Calculated properties

β-Si3N4(0001) with 6.0 NH2 and 6.0 NH per nm², reaction N-SiH(NH2)2* + NH3 → N-Si(NH2)3* + H2 (co-reactant's ligand exchange; following N-H* + SiH2Cl2 → N-SiH2Cl* + HCl and then N-SiH2Cl* + NH3 → N-SiH2(NH2)* + HCl and then N-SiH2(NH2)* + NH3 → N-SiH(NH2)2* + H2; the grafted Si is bonded to one NH of the surface), 1.50 nm² cell by r2SCAN+rVV10 → top of the slab's occupied states referenced to vacuum after the step once any gaseous product has left -4.41 eV, E_LUMO of the reacted slab vs. vacuum (any gas-phase product removed) -0.74 eV, post-step minus pre-step surface dipole moment per cell (outward positive, any released gas excluded) 0.14 e Å
α-cristobalite SiO2(101) with 4.9 single silanols per nm², reaction O-InMe2* + H → O-InMe* + CH4 (ligand's removal by a hydrogen atom; following O-H* + InMe3 → O-InMe2* + CH4; the grafted In is bonded to one O and one OH of the surface), 1.63 nm² cell by r2SCAN+rVV10 → top of the slab's occupied states referenced to vacuum before the step -6.59 eV, position of the initial slab's lowest empty electronic state relative to E_vac -1.40 eV, top of the slab's occupied states referenced to vacuum after the step once any gaseous product has left -5.13 eV, E_LUMO of the reacted slab vs. vacuum (any gas-phase product removed) -3.44 eV
Ge(111), with one H on each top Ge atom, etch step (*Ge)SiI3 + H2O(g) → *GeH + SiI3(OH)(g) (H2O breaking the last Si-Ge back bond), 1.25 nm² cell by r2SCAN+rVV10 (remark: its k-points omit Γ, so the gap may be too wide) → highest occupied orbital energy of the initial slab on the absolute vacuum scale -4.91 eV, lowest unoccupied orbital energy of the initial slab on the absolute vacuum scale -3.42 eV, top of the slab's occupied states relative to vacuum at the end of the step, with any evolved gas removed -4.69 eV